Calculated properties

With a mean-field microkinetic model on r2SCAN+rVV10//rev-vdW-DF2 (worse than guessing on published processes), we obtain for thermal ALD of Ni2Al3 on Al-terminated Ni2Al3(10-11) using NiCp(NO) and AlH(CH3)2 dosed in that order (doses: 10 Pa for 2 s then 100 Pa for 10 s, with 5 s purges) (remark: this model missed its lab check; growth from the precursor alone may be false; the model has no sink for the precursor's carbon, so any that stays limits growth; no growth of Ni2Al3, with solid AlN favoured; that may be false, as this functional puts deposition too far uphill; the co-reactant alone keeps depositing its own metal; not yet steady) a net per-cycle Al growth at 200 °C of 0.027 atoms/nm² and a net per-cycle Ni growth at 200 °C of 0.00 atoms/nm². Calculations on thermal ALD of CuAl on Al/Cu-terminated η2-CuAl(001) (axes b < c < a) from Cu(P(CH3)3)Cp, then Al(CH3CH(CH2)CH3)3 (doses: 10 Pa for 2 s then 100 Pa for 10 s, with 5 s purges) with a mean-field microkinetic model on rev-vdW-DF2 (worse than guessing on published processes) (remark: this model missed its lab check; the precursor already loosens a ligand as it lands; the model has no sink for the precursor's carbon, so any that stays limits growth; the cycles deposit an excess of the co-reactant's metal, off the film's composition; the amount may depend on the film's assumed reach; the co-reactant alone keeps depositing its own metal) yield a net per-cycle Al growth at 100 °C of 130 atoms/nm², a net per-cycle Cu growth at 100 °C of 19 atoms/nm², a net per-cycle Al growth at 400 °C of 7.2e+06 atoms/nm² and a net per-cycle Cu growth at 400 °C of 26 atoms/nm². With a mean-field microkinetic model on r2SCAN+rVV10//rev-vdW-DF2 (worse than guessing on published processes), we obtain for thermal ALD of NiAl on Al-terminated NiAl(100) from NiCp(NO), then Al(N(CH3)2)3, then H2 (doses: 10 Pa for 2 s then 100 Pa for 10 s then 100 Pa for 10 s, with 5 s purges) (remark: this model missed its lab check; growth from the precursor alone may be false; the precursor already loosens a ligand as it lands; the model has no sink for the precursor's carbon, so any that stays limits growth; saturation is unsure, as dense layers rebuild the surface; no growth of NiAl, with solid Al2O3 favoured; that may be false, as this functional puts deposition too far uphill; the co-reactant alone keeps depositing its own metal) a net per-cycle Al growth at 400 °C of 0.00 atoms/nm² and a net per-cycle Ni growth at 400 °C of 0.00 atoms/nm². With a mean-field microkinetic model on rev-vdW-DF2 (worse than guessing on published processes), we obtain for thermal ALD of RuAl on Al-terminated RuAl(100) from Ru(C6H6)(chd), then AlH3(N(CH3)3) (doses: 10 Pa for 2 s then 100 Pa for 10 s, with 5 s purges, chd: 1,3-cyclohexadiene) (remark: this model missed its lab check; growth from the precursor alone may be false; the model has no sink for the precursor's carbon, so any that stays limits growth; some by-products' volatility is assumed; the cycles deposit an excess of the co-reactant's metal, with solid Al4C3 favoured; the co-reactant alone keeps depositing its own metal; not yet steady) a net per-cycle Al growth at 300 °C of 2600 atoms/nm² and a net per-cycle Ru growth at 300 °C of 0.092 atoms/nm².